Task: estimate the r2SCAN+rVV10 result for Ni₁₁Ge₂Se₄ (P4mm, no. 99).
Answer: layer thickness between outermost nuclei 15.53 Å, layer strain when freed 0.0 %, layer spacing in the crystal 18.10 Å and shortest contact between layers 3.60 Å

Task: estimate the r2SCAN+rVV10 result for VSe2 (P-3m1).
Answer: layer thickness between outermost nuclei 3.07 Å, layer strain when freed -0.3 %, layer spacing in the crystal 6.13 Å and shortest contact between layers 3.64 Å

Q: What does r2SCAN+rVV10 give for Sn₂SeS (P2₁/m, no. 11)?
A: The layer thickness between outermost nuclei is 2.94 Å, the layer spacing in the crystal is 5.65 Å and the shortest contact between layers is 3.29 Å.

Task: estimate the r2SCAN+rVV10 result for HfGeTe4 (Cmc21).
Answer: layer thickness between outermost nuclei 7.40 Å, layer spacing in the crystal 8.08 Å and shortest contact between layers 3.68 Å

Q: What does r2SCAN+rVV10 give for FeMnNiS₃ (P2₁/m, no. 11)?
A: The layer thickness between outermost nuclei is 3.00 Å, the layer strain when freed is 0.0 %, the layer spacing in the crystal is 5.65 Å and the shortest contact between layers is 3.49 Å.

Task: estimate the r2SCAN+rVV10 result for Y₂N (P-3m1, no. 164).
Answer: layer thickness between outermost nuclei 2.64 Å, layer strain when freed -0.6 %, layer spacing in the crystal 5.89 Å and shortest contact between layers 3.81 Å

Task: estimate the r2SCAN+rVV10 result for LaHCl₂ (P6₃/mmc, no. 194).
Answer: layer thickness between outermost nuclei 3.56 Å, layer strain when freed 0.0 %, layer spacing in the crystal 6.42 Å and shortest contact between layers 3.69 Å

Task: estimate the r2SCAN+U+rVV10 result for CrInBr₆ (C2, no. 5).
Answer: layer thickness between outermost nuclei 2.98 Å, layer spacing in the crystal 6.21 Å and shortest contact between layers 3.81 Å

Task: estimate the r2SCAN+rVV10 result for PdTa₂Te₇ (C2/m, no. 12).
Answer: layer thickness between outermost nuclei 6.53 Å, layer spacing in the crystal 7.27 Å and shortest contact between layers 3.66 Å

Task: estimate the r2SCAN+U+rVV10 result for V₂MnBr₆ (C2/m, no. 12).
Answer: layer thickness between outermost nuclei 3.04 Å, layer strain when freed 0.0 %, layer spacing in the crystal 6.23 Å and shortest contact between layers 3.85 Å

Task: estimate the r2SCAN+rVV10 result for InAg₃Cl₈ (C2/m, no. 12).
Answer: layer thickness between outermost nuclei 2.98 Å, layer spacing in the crystal 5.67 Å and shortest contact between layers 3.49 Å

Q: What does r2SCAN+rVV10 give for Sn2SeS3 (Pm)?
A: The layer thickness between outermost nuclei is 3.07 Å, the layer strain when freed is -0.2 %, the layer spacing in the crystal is 6.05 Å and the shortest contact between layers is 3.67 Å.